Calculated properties

rev-vdW-DF2 gives a vacancy of Se beside a vacancy of Se across the layer in free-standing monolayer 1T-PtSe2 (remark: depends on the cell's size; not checked against measurements) a binding energy of the complex for neutral pair from neutral constituents (positive if bound) of -0.41 eV.

r2SCAN+rVV10 gives the band of the C-C stretch of CH3 bonded to C (one mode per cell) at the reacting site after the step Hf(NEtMe)4 → Hf(NEtMe)3* + NEtMe* on clean (100) face of silicon with p(2×2)-ordered buckled dimers (1.2 nm² per periodic cell) (remark: the product may have lower forms) a harmonic wavenumber of 1048 cm-1.

HSE06-D3(BJ)//r2SCAN+rVV10 gives the reaction Al* + 3 F* + 3 SiI4(g) → Al vacancy + AlI3(g) + 3 SiFI3(g) at a top Al atom (originally bonded to 4 F and 2 O) on amorphous-phase AlOF (reconstructed surface, 1.39 nm² cell) (remark: r2SCAN+rVV10 missed its lab check on which materials etch; one site of one small amorphous model) a total reaction energy per atom removed of 4.71 eV.

RPBE ΔSCF on r2SCAN+rVV10 geometries predicts that a Mo atom (bonded to 6 F, and to O of the surface) of intact adsorbed MoF6 on Ru(0001)-(2×2) with 0.25 ML of O in hcp sites (surface coverage 0.99 nm⁻²) (remark: not checked against measurements; partly dissociated, with a bond stretched by over 18%; less sure for a transition metal in a compound) has a Mo 3d5/2 binding energy shift relative to Mo bonded to 6 F in gas-phase MoF<sub>6</sub>, with the work function of the adsorbate-free surface added of -7.28 eV.

r2SCAN+rVV10 gives the reaction Si-N + H2O → Si-OH + H-N of one molecule with one Si-N bond in amorphous phase of Hf<sub>2</sub>Si<sub>2</sub>O<sub>5</sub>N<sub>2</sub> (attack at Si bearing 2 O and 2 N, one 1.7 Å bond chosen as representative, leaving N attached to 3 Si with its other bonds 122° and 123° from it) (remark: this method missed its lab check on reaction energies; a learned potential made the glass; other bonds change too; the search is unsure in glasses with a metal; the attacked bond doesn't fully break) a Gibbs energy of reaction Δ<sub>r</sub>G (25 °C, all partial pressures 1 bar) of 0.85 eV, a Gibbs energy of reaction Δ<sub>r</sub>G (400 °C, all partial pressures 1 bar) of 1.48 eV and a Gibbs energy of reaction Δ<sub>r</sub>G (900 °C, all partial pressures 1 bar) of 2.28 eV.

HSE06 gives cadmium on the aluminum site (Cd<sub>Al</sub>) in wurtzite aluminum nitride (most stable geometry for each charge state) (remark: not checked against measurements) a charge-state transition level (0/−) referenced to the VBM of 1.00 eV, a linear pressure coefficient of ε(0/-1) − E<sub>VBM</sub> of 3 meV/GPa and a pressure coefficient of E<sub>C</sub> − ε(0/-1) of 41 meV/GPa.

r2SCAN+rVV10 predicts that a free-standing brookite TiO<sub>2</sub> nanosheet with (100) faces and 6 cation layers (ε<sub>∥</sub> = -2% (biaxial), both faces clean, (hkl) in the 9.2 × 5.4 × 5.1 Å setting) (remark: not checked against measurements) has an interlayer spacing between cation layers 1 and 2 (numbered from the surface, averaged over both faces) of 2.344 Å, an interlayer spacing between cation layers 2 and 3 (numbered from the surface, averaged over both faces) of 2.269 Å and an interlayer spacing between cation layers 3 and 4 (numbered from the surface, averaged over both faces) of 2.400 Å.

HSE06-D3//r2SCAN+rVV10 predicts that MeSO3H adsorbed on amorphous SiO2 with 4.1 Si-CH3 per nm² (not dissociated, surface concentration 0.69E14 cm-2) (remark: not checked against measurements; one small patch, and a learned potential made the glass) has an E<sub>ads</sub> (negative for stable adsorption) of -0.88 eV.

r2SCAN+rVV10 gives a free-standing (-111) film of 5 cation layers cut from monoclinic (P21/c) HfO2 (with 1 × (O added as a peroxide) on each face per 44 Å² cell) (remark: not checked against measurements; rough) a ΔE(S→T) of 3.7 eV.

scalar-relativistic MP2 predicts that an isolated pair of neutral H and Ti atoms (lowest electronic state found, relative to the separate atoms) (remark: not checked against measurements) has an interaction energy at a separation of 1.2 Å of 0.907 eV and an interaction energy at a separation of 1.4 Å of -1.003 eV.

r2SCAN+rVV10//rev-vdW-DF2 gives *CH<sub>3</sub> + *O → *CH<sub>2</sub> + *OH on Rh(211) (remark: the same calculation in rev-vdW-DF2 missed its lab check; the slab's lower magnetic state isn't used) a barrier height from the separately adsorbed reactants of 1.12 eV.

r2SCAN+rVV10 predicts that a surface Al atom (bonded to 6 Ru and 4 Al, and to Ga of the adsorbate; 0.1 Å below the adsorbate-free surface's top heavy atom; one of 2 alike) beside reacted GaEt3 (split into C2H5Ga (on Al and Ru) and 2 × C2H5 (on Ru)) on bare RuAl(110) (coverage 1.00 per nm²) (remark: other products may be lower) has a d<sub>min</sub>(Al–Ru) of 2.51 Å, a distance from Al to its farthest bonded Ru neighbor of 2.64 Å, a smallest bonded Al–Al distance of 2.86 Å, an upper end of the Al–Al bond-length range of 3.00 Å and an Al–Ga(ads) bond length of 2.81 Å.

rev-vdW-DF2 predicts that Ni in place of one Nb atom 3.3 Å below the Si-terminated NbSi2(10-12) surface (remark: this method missed its lab check on pure metals) has an E<sub>f</sub>(Ni_Nb) referenced to solid Nb and FM bulk Ni of 1.77 eV and an E<sub>segr</sub> from a like site at 4.1 Å depth to this site (negative if exothermic) of -0.59 eV.

transition-state theory on HSE06//r2SCAN+rVV10 predicts that a single Au adatom on monolayer WSe2 (remark: the same calculation in r2SCAN+rVV10 missed its lab check on barriers; the prefactor is assumed, and may be tenfold off; only a scale, as the barrier is under 3 kT) has a k<sub>hop</sub> per path along the easiest direction (T = 25 °C) of 4.7e+12 s⁻¹, a k<sub>hop</sub> per path along the easiest direction (T = 100 °C) of 6.3e+12 s⁻¹, a k<sub>hop</sub> per path along the easiest direction (T = 250 °C) of 9.3e+12 s⁻¹ and a k<sub>hop</sub> per path along the easiest direction (T = 400 °C) of 1.2e+13 s⁻¹.

HSE06 on r2SCAN geometries predicts that a Zn atom (bonded to 4 O at 1.90 to 2.17 Å) in low-density a-InGaZnO<sub>4</sub> (ρ = 4.75 g/cm³) (pristine structure from quench run 8) (remark: such values missed their lab check; a learned potential made the glass) has a nuclear quadrupole coupling constant C_Q of ⁶⁷Zn of 34.8 MHz.

RPBE ΔSCF on r2SCAN+rVV10 geometries gives a C atom (in C8H10O2Ru; bonded to 3 C and Ru; one of 2 alike) of reacted tricarbonyl(2,3-dimethylbutadiene)ruthenium (split into C8H10O2Ru (on W) and CO (on W)) on bare (110)-oriented tungsten surface (surface coverage 0.88 nm⁻²) (remark: not checked against measurements; other products may be lower; a charge-transfer final state, so the main line may lie higher) a core-level C 1s binding-energy shift (relative to C bonded to 3 C and Ru in gaseous Ru(dmbd)(CO)3, after adding the adsorbate-free surface's work function) of -1.44 eV.

RPBE on r2SCAN geometries gives Pt migration by the vacancy mechanism in MoSi2 (space group I4/mmm) (on Si's site, paired with a vacancy of Si) (remark: the same calculation in r2SCAN missed its lab check; may not be converged with the cell's size; an upper bound) a diffusion activation energy at constant vacancy concentration of 0.57 eV.

PBE0-D3(BJ) gives the gas-phase reaction Y(EtCp)3 + HF → Y(EtCp)2F + EtCpH (remark: not checked against measurements) a reaction enthalpy change, ΔH<sub>rxn</sub> (298 K) of -47.5 kJ/mol and an entropy of reaction at 298 K and 1 bar of 55 J/(mol K).

HSE06 predicts that Br<sub>i</sub> diffusion in β-silicon nitride (space group P6<sub>3</sub>/m, hexagonal) (path: the lowest for long-range travel along one line, charge +1) (remark: not checked against measurements) has a lowest principal value of the elastic dipole difference, saddle point minus orientation-averaged ground state (positive = expansive) of -14.0 eV, a second-largest eigenvalue of the migration dipole tensor P<sub>sad</sub> − ⟨P<sub>gs</sub>⟩, ground state averaged over its orientations, positive sign for dilation of -0.5 eV and a highest principal value of the activation elastic dipole tensor (saddle point minus orientation-averaged ground state, positive for expansion) of 7.2 eV.

PBEsol gives Mn at the coincidence-site interface formed by Cu(111) and wurtzite-type AlN(0001) with Al termination (solute coverage 1 atom per 0.72 nm², 13:9 coincidence cell, 13.9° rotation, AlN strained -2.2% and -2.2%) (remark: not checked against measurements; an idealized interface, with no sites tried inside the AlN) an impurity segregation energy from substitutional solution in bulk copper, energetically most favourable site (negative if bound) of -0.06 eV.

r2SCAN predicts that an O atom (bonded to 2 Ga and 1 Zn; 3.29 Å from the defect) at interstitial H (charge -1; as a hydroxyl; nearest metals Zn at 2.6 Å, Ga at 2.6 Å, In at 2.8 Å, Ga at 2.9 Å and Zn at 3.3 Å) in amorphous phase of In-Ga-Zn-O with 3:2:1 cation stoichiometry (remark: not checked against measurements; a learned potential made the glass; metals trap two of the electrons, and in HSE06 such forms are almost never as stable as charge +1; includes a lasting rearrangement of the glass; without the cell's charged background, about 0.2 eV higher per unit of positive charge; with the core hole its sign may differ) has an initial-state O 1s core-level binding energy shift relative to the O average in the defect-free film of -0.30 eV and a ΔE<sub>B</sub>(O 1s, initial state) with respect to the same site in the defect-free cell of 0.01 eV.

r2SCAN+rVV10 predicts that a surface O atom (bonded to Al, and to Ta of the adsorbate; 0.4 Å above the adsorbate-free surface's top heavy atom) beside the adsorbed product of the step O-H* + Ta(NMe2)5 → O-Ta(NMe2)4* + HNMe2 on (0001)-oriented α-Al<sub>2</sub>O<sub>3</sub> with its surface hydroxylated to 15.3 bridging OH per nm² (surface coverage 0.73 nm⁻²) (remark: the product may have lower forms) has a d_O-Al of 1.89 Å and an O–Ta(ads) bond length of 1.87 Å.

B3LYP-D4/C-PCM predicts that the second transition state in the aqueous cleavage of the Si-Si bond of Si(SiH3)F2-SiH3 (a cluster model of silicon) by HF (2 further explicit waters, etchant at 1 mol/L, associative path; at this point: Si-Si breaks and H transfer) has a r(Si–Si_leaving) of 3.015 Å and an unsigned wavenumber of the imaginary mode of 113 cm-1.

r2SCAN predicts that an interstitial O<sub>2</sub> in amorphous InGaZnO_x (In:Ga:Zn = 1:3:6) (mean over sites beside voids) (remark: a learned potential made the glass; not checked against measurements, and a related check on crystals missed) has a charge-state transition level (0/2−) under the CBM of 0.50 eV, a charge-state transition level (0/−) under the CBM of 0.50 eV and a charge-state transition level (−/2−) under the CBM of 0.49 eV.

CCSD(T)//PBE0-D3(BJ) gives the gas-phase reaction SeCl(OEt) → SeCl + OEt (remark: not checked against measurements) a bond dissociation enthalpy (BDE) at 298 K of 235.0 kJ/mol.

one-shot HSE06 on r2SCAN+rVV10 orbitals and geometries predicts that a free-standing ZrO<sub>2</sub> slab (parent phase: tetragonal P42/nmc, orientation: (101), cation layers: 4) (hkl relative to a 3.6 Å × 3.6 Å × 5.2 Å cell, unpassivated) (remark: this method missed its lab check; the k-mesh can miss a band edge) has a bulk-referenced ionization potential (average of the two surfaces) of 8.31 eV.

r2SCAN+rVV10 gives a single Sc atom on free-standing graphene with a mono-H-terminated divacancy (4 rim atoms, one H each) (remark: this method missed its lab check) a binding energy at the global-minimum site with respect to the free atom, positive if bound of 2.60 eV, a saddle-point energy for permeation relative to the free atom of -1.67 eV, an E<sub>f</sub> at the lowest-energy site (μ_Sc = bulk Sc) of 1.60 eV, a formation energy of the pass-through transition state, referenced to bulk Sc of 2.53 eV, an energy at the most stable site relative to an adatom on the pristine sheet of -1.04 eV and an energy change from an adatom on the pristine sheet to the transition state for crossing the sheet of -0.11 eV.

LAK ΔSCF on r2SCAN geometries gives a Ga atom (neighbours O at 1.83, 1.84 and 1.85 Å; H at 1.61 Å; nearest metal Ga at 2.91 Å; 1.61 Å from the defect) at an O vacancy holding one H (charge +1; as H on metal; the missing O was bonded to 3 Ga; nearest metals Ga at 1.7 Å, Ga at 1.9 Å, Ga at 2.1 Å, Ga at 3.3 Å and Ga at 3.4 Å) in amorphous Ga2O3 (remark: not checked against measurements; a learned potential made the glass; without the cell's charged background, about 0.2 eV higher per unit of positive charge) a Ga 2p XPS binding energy shift vs. the mean over Ga atoms in the defect-free film of 0.07 eV.

r2SCAN+rVV10 predicts that an O atom (in C10H14CuO4; bonded to C and Cu, and to Mo of the surface) of the adsorbed product of the step Cu(acac)2 → Cu(acac)* + acac* on bare (110)-oriented molybdenum surface (surface coverage 0.89 nm⁻²) (remark: the product may have lower forms) has a d_O-C of 1.36 Å, a d_O-Cu of 2.07 Å, an O–Mo(surf) bond length of 2.08 Å and a height above the topmost non-hydrogen atom of the adsorbate-free surface of 2.1 Å.

LAK on r2SCAN geometries gives an O atom (bonded to 2 In, 1 Ga and 1 Zn; 3.24 Å from the defect) at interstitial H (charge +1; as a hydroxyl; nearest metals Zn at 2.6 Å, In at 2.6 Å, In at 2.6 Å, Zn at 3.0 Å and Ga at 3.0 Å) in amorphous phase of In-Ga-Zn-O with 2:1:1 cation stoichiometry (remark: such values missed their lab check; a learned potential made the glass) an electric quadrupole coupling constant C_Q of the O-17 nucleus of -3.68 MHz.

RPBE on r2SCAN+rVV10 geometries gives a (001)-oriented SrRuO<sub>3</sub>/P4mm-BaTiO<sub>3</sub>/SrRuO<sub>3</sub> heterostructure with SrO-terminated electrodes under short-circuit boundary conditions (ferroelectric thickness 17 cation layers, TiO<sub>2</sub> terminal planes, -2% strain along both in-plane axes, cubic perovskite SrRuO<sub>3</sub> contacts strained to match the film, ideally abrupt interfaces, one domain) (remark: not checked against measurements; sensitive to spin; a band edge is near the Fermi level in r2SCAN+rVV10, so carriers may spill into the film) an electric field across the film thickness (negative when opposing the polarisation) of -3.4 MV/cm.

optB88-vdW//rev-vdW-DF2 gives SiBr<sub>2</sub>Cl(a) → SiBr<sub>2</sub>(a) + Cl(a) on the Si-terminated (112) face of the tetragonal polymorph of WSi<sub>2</sub> (remark: not checked against measurements) a reaction energy with each species adsorbed separately of -0.38 eV.